interstitial B at the coincidence interface of tetragonal MoSi2(110) with Ti-terminated TiN(111), ground-state interstitial site, one solute per 0.71 nm² of interface, 4:9 surface-cell match, rotation angle 0.1°, TiN under 0.9% and 0.6% in-plane strain | DFT-r2SCAN (remark: not checked against measurements; an idealized interface, with no sites tried inside the TiN) | segregation energy relative to an interstitial site in bulk MoSi2 (negative = favourable) -1.91 eV